When Cu2In3Ga9 in Immm is calculated with DFT (r2SCAN), the formation enthalpy is 0.05 eV/atom.
We ran r2SCAN+U on KPuI4 in Cmc21, no. 36 and found that its formation enthalpy is -1.51 eV/atom.
When Ca3EuN2I2 in P3m1 is calculated with DFT (r2SCAN), the formation enthalpy is -1.38 eV/atom.
When Rb3TmY2O6 in C2/m, no. 12 is calculated with DFT (r2SCAN), the formation enthalpy is -2.98 eV/atom.
When Sr2ZnIrO6 in P-1, no. 2 is calculated with DFT (r2SCAN), the formation enthalpy is -2.01 eV/atom.
When chromium diphosphide (CrP2) in Cmc21, no. 36 is calculated with DFT (r2SCAN), the formation enthalpy is -0.33 eV/atom.
When Ra2FeThO6 in Fm-3m is calculated with r2SCAN+U, the formation enthalpy is -2.85 eV/atom.
We ran DFT (r2SCAN) on Ca2MgPoO6 in P21/c, no. 14 and found that its formation enthalpy is -2.30 eV/atom.